r²SCAN run on zinc in the core of the Σ = 19 (116)[1-10] symmetric tilt CSL boundary in bcc molybdenum, solute in place of Mo, solute density per area 3.27 nm⁻² (remark: the solute changed the boundary's structure) finished: minimum Zn-Mo distance = 2.57 Å, q_Bader(Zn solute) = -0.45 e, grain boundary expansion relative to the clean boundary, measured along the boundary normal = -0.25 Å